PBE gives L10 HgPt a bulk modulus K of 147 GPa.